crystal, case, theory, remark, quadrupole interaction constant eQV_zz/h for zirconium-91 [MHz]
baddeleyite-type HfO2, "Zr–Nb complex (Zr_Hf–Nb_Hf), charge 0, spin 1/2, about C1 symmetry, nucleus: Zr with 7 O at 2.04 to 2.27 Å, part of the defect, 3.92 Å from the atom with the most spin", PBEsol on HSE06 geometries, not checked against measurements, -22.7